Simulation summary

orthorhombic Ni₂PdO₄ in No. 65; r²SCAN (remark: not the ground state; doubtful: the cell and its end members may not have kept one structure); mixing energy relative to Ni₃O₄ and Pd₃O₄ in the Cmmm structure: -174.3 meV per atom